Simulation summary

formula	case	method	largest lasting moment of a d shell in the paramagnet [μB]	largest instantaneous moment of a d shell [μB]
CrB-type manganese monoboride	-	PBEsol+DMFT	1.270	2.250
alpha-Sr₂VO₄	Nb_V, 1 of 5 replaced	PBEsol+DMFT	1.031	1.665